Simulation summary

Task: estimate the r2SCAN result for NiAl6Ge2 (P-62m).
Answer: states at the Fermi level 0.38 per eV per atom

Task: estimate the r2SCAN+rVV10 result for La5CSe4 (I4).
Answer: bulk modulus 75 GPa

Q: What does r2SCAN give for Ni3Co3Se8 (R-3m)?
A: The states at the Fermi level per eV per atom of its element (Ni 3d) is 0.63, the states at the Fermi level per eV per atom of its element (Co 3d) is 0.52 and the states at the Fermi level per eV per atom of its element (Se 4p) is 0.37.

Task: estimate the r2SCAN+rVV10 result for SrCa2ZnSe4 (Cmcm).
Answer: energy above hull 68 meV/atom, cohesive energy 4.26 eV/atom and density 4.40 g/cm³